a-HfO2 dosed with 0.8 HCl per nm², starting from the bare surface, recoil ejection of Cl from the surface, single trajectory, topmost Cl bonded to 1 surface Hf atom and given 6.135 eV of kinetic energy along the outward normal, 1.19 nm² supercell, T = 0 K | r²SCAN molecular dynamics (remark: a learned potential made the glass) | strongest attractive force pulling the chlorine atom back towards the surface: 2.22 eV/Å | Cl height change z − z_0 at the peak restoring force: 0.58 Å | outgoing angle θ_out measured from the normal as the Cl gets clear of the surface: 8 ° | kinetic energy of Cl parallel to the surface at the moment of escape: 0.04 eV | kinetic energy in the slab upon escape of the chlorine atom: 0.20 eV | largest slab-atom displacement at the moment the ejected Cl comes clear: 0.39 Å